## BaAl2 (Fd-3m, No. 227)
revTPSS results
density of states within about 0.2 eV of the Fermi level: 0.560 states/eV per atom

## Ge3SiO8 (R-3, No. 148), (10-10) in-plane biaxial strain of -2%
PET-MAD-S 1.6 (machine-learned potential) results
energy relative to the unstrained cell: 13.20 meV/atom
mean in-plane stress, positive in tension: -13.27 GPa

## In2PAs (Pmn2_1, No. 31), +2.25% shear deformation between [010] and [001]
PBEsol results
remark: doubtful: the gap is so narrow that the bands may be crossed or inverted
calculated band gap: 0.09 eV

## Hf3Nb2O10 (I4/mmm, No. 139), (001) in-plane biaxial strain of -2.4%
r2SCAN results
lattice constant a: 3.467 Å
lattice constant c: 25.26 Å
density: 9.639 g/cm³
mean distance to the nearest neighbour: 2.142 Å
shortest distance from O to its first shell of neighbours: 2.138 Å
longest distance from O to its first shell of neighbours: 2.541 Å